Calculated properties

| Crystal | Space group | Method | Modulus of rigidity (G) [GPa] | Modulus of elasticity in tension [GPa] |
|---|---|---|---|---|
| SrCa2Ni3Ir3 | P2 | r²SCAN | 58 | 151 |